Simulation summary

We ran MGGAC on a neutral missing Cu atom (next to 3 Al and 6 Y) in YCuAl intermetallic (space group P-62m) (27-atom cell) and found that its density of states N(E) averaged over approximately E_F ± 0.4 eV is 0.527 states/eV per atom. We ran r2SCAN meta-GGA on dihafnium sulfide (space group P-3m1) and found that its density of states N(E) averaged over approximately E_F ± 0.4 eV is 0.281 states/eV per atom, its polycrystalline shear modulus in the Voigt-Reuss-Hill approximation is 66.98 GPa, its E_VRH is 173.1 GPa, its elastic modulus C11 is 217.9 GPa, its elastic modulus C12 is 93.27 GPa and its elastic modulus C13 is 100.7 GPa. When GaAlPtSrSi (space group C2) is calculated with GGA-PBEsol, the density of states N(E) averaged over approximately E_F ± 0.4 eV is 0.376 states/eV per atom and the E_mix (ref. SrPtAl₂Si and SrPtGa₂Si, both I4mm) is 6.798 meV/atom. When Be₁₂Au intermetallic (space group I4/mmm) is calculated with GGA-PBEsol, the density of states N(E) averaged over approximately E_F ± 0.4 eV is 0.234 states/eV per atom. When a neutral missing Ru atom (4-fold site) in V₂Ru₃ intermetallic (space group I4/mmm) (25-atom cell) is calculated with HSE06 hybrid DFT, the density of states N(E) averaged over approximately E_F ± 0.4 eV is 0.515 states/eV per atom. When neutral antisite Al on the Ga sublattice (site 2 of 6) in AlGa₃N₃P (space group P3m1) (48-atom cell) is calculated with r2SCAN meta-GGA, the density of states N(E) averaged over approximately E_F ± 0.4 eV is 0.042 states/eV per atom. We ran HSE06 hybrid DFT on Bi substituting for Ta (next to 2 Mo, 2 Ta and 4 W) in Ta₃W₃Mo₂ intermetallic (space group Amm2) (1 in 12) and found that its density of states N(E) averaged over approximately E_F ± 0.4 eV is 0.470 states/eV per atom. We ran GGA-PBEsol on a neutral Sc vacancy (14-fold site) in Sc3PdAg2 (space group P4/mmm) (24-atom cell) and found that its density of states N(E) averaged over approximately E_F ± 0.4 eV is 0.914 states/eV per atom. When PdNb₂Se₆ (palladium niobium selenide) (space group C2/m) is calculated with TASK, the density of states N(E) averaged over approximately E_F ± 0.4 eV is 0.163 states/eV per atom. When a neutral Cu vacancy (site 2 of 3) in La2Cu4Zn3In (space group P-4m2) (30-atom cell) is calculated with BEEF-vdW, the density of states N(E) averaged over approximately E_F ± 0.4 eV is 0.700 states/eV per atom. When Co2AuTe4 (space group I41/amd) is calculated with optB88-vdW, the density of states N(E) averaged over approximately E_F ± 0.4 eV is 0.434 states/eV per atom. When a neutral In-on-Sn antisite in Cu4In3Sn (space group Pmm2) (32-atom cell) is calculated with GGA-PBEsol, the density of states N(E) averaged over approximately E_F ± 0.4 eV is 0.307 states/eV per atom. When a neutral B interstitial in TaNbW4Mo2 (space group P-4m2) (32-atom cell) is calculated with HSE06 hybrid DFT, the density of states N(E) averaged over approximately E_F ± 0.4 eV is 0.356 states/eV per atom. When a neutral missing Ni atom (site 1 of 5) in FePt₃Ni₈ intermetallic (space group P2/m) (24-atom cell) is calculated with r2SCAN+rVV10, the density of states N(E) averaged over approximately E_F ± 0.4 eV is 0.978 states/eV per atom, the near-E_F spin polarization is -65.91 %, the M_tot per cell is 20.82 μ_B and the largest local spin magnetic moment μ_spin is 3.325 μ_B. We ran sX-LDA on MgMoIr₂ intermetallic (space group P4/mmm) and found that its density of states N(E) averaged over approximately E_F ± 0.4 eV is 0.463 states/eV per atom. When beta-ditantalum nitride is calculated with HSE06 hybrid DFT, the density of states N(E) averaged over approximately E_F ± 0.4 eV is 0.277 states/eV per atom. We ran WC on a neutral missing Sc atom in Sc₂HfB₆ (scandium hafnium boride) (space group P6/mmm) (27-atom cell) and found that its density of states N(E) averaged over approximately E_F ± 0.4 eV is 0.241 states/eV per atom. When neutral antisite Mo on the Fe sublattice in MgMoFe₄ intermetallic (space group F-43m) (24-atom cell) is calculated with r2SCAN meta-GGA (remark: doubtful), the density of states N(E) averaged over approximately E_F ± 0.4 eV is 0.644 states/eV per atom, the near-E_F spin polarization is 19.33 %, the M_tot per cell is 29.16 μ_B and the largest local spin magnetic moment μ_spin is 2.488 μ_B. We ran GGA-PBEsol on Ge₄Si₁₁C (space group Cm) and found that its density of states N(E) averaged over approximately E_F ± 0.4 eV is 0.078 states/eV per atom. We ran r2SCAN+SOC on MgLa₂Y intermetallic (space group P4mm) and found that its density of states N(E) averaged over approximately E_F ± 0.4 eV is 1.246 states/eV per atom. When Bi₂Ti₂Sr₂OF₂ (space group Fmmm) is calculated with HSE06 hybrid DFT, the density of states N(E) averaged over approximately E_F ± 0.4 eV is 0.264 states/eV per atom. We ran DFT-LDA on a neutral missing Rh atom (site 1 of 2) in MgRh₂BiO₆ (magnesium rhodium bismuth oxide) (space group R3) (40-atom cell) (remark: doubtful: the average over energy may be far from the value at the Fermi level itself, and can even change the other way) and found that its density of states N(E) averaged over approximately E_F ± 0.4 eV is 0.338 states/eV per atom. We ran AM05 on Ta2CrFe3 (space group R-3m) and found that its density of states N(E) averaged over approximately E_F ± 0.4 eV is 1.335 states/eV per atom, its near-E_F spin polarization is -5.26 % and its largest local spin magnetic moment μ_spin is 0.240 μ_B. We ran r2SCAN-L on neutral interstitial B in Mg₃Pt₃In₂ intermetallic (space group P6₃/mcm) (32-atom cell) and found that its density of states N(E) averaged over approximately E_F ± 0.4 eV is 0.341 states/eV per atom. We ran rMS-RPBEl on Hf₂Cr₃Al intermetallic (space group R-3m) and found that its density of states N(E) averaged over approximately E_F ± 0.4 eV is 1.066 states/eV per atom. We ran GGA-PBEsol on Hf substituting for Mo in A15 Mo₃Ge (1 in 24) and found that its density of states N(E) averaged over approximately E_F ± 0.4 eV is 0.490 states/eV per atom. We ran r2SCAN+rVV10 on Ag substituting for Cr in A15 trichromium silicide (1 in 24) and found that its density of states N(E) averaged over approximately E_F ± 0.4 eV is 0.713 states/eV per atom. We ran r2SCAN+rVV10 on a neutral missing Br atom in TlMnVBr₆ (thallium manganese vanadium bromide) (space group P312) (27-atom cell) and found that its density of states N(E) averaged over approximately E_F ± 0.4 eV is 0.231 states/eV per atom, its near-E_F spin polarization is 100 %, its M_tot per cell is 22 μ_B and its largest local spin magnetic moment μ_spin is 4.586 μ_B. We ran BEEF-vdW on Ta₄IrC₂ (tantalum iridium carbide) (space group Cmcm) and found that its density of states N(E) averaged over approximately E_F ± 0.4 eV is 0.492 states/eV per atom. When As substituting for Sn in LaScNi₂Sn₂ intermetallic (space group P-3m1) (12.5% As) is calculated with GGA-PBEsol, the density of states N(E) averaged over approximately E_F ± 0.4 eV is 0.577 states/eV per atom. When Ge substituting for Sn in RuSn₂ intermetallic (space group I4/mcm) (25% Ge) is calculated with SCAN, the density of states N(E) averaged over approximately E_F ± 0.4 eV is 0.595 states/eV per atom. We ran HSE12s on Ba substituting for Sr in ordered Sr₀.₅Ca₀.₅Bi₃ (space group P4/mmm) (1 in 4) (remark: doubtful) and found that its density of states N(E) averaged over approximately E_F ± 0.4 eV is 0.489 states/eV per atom.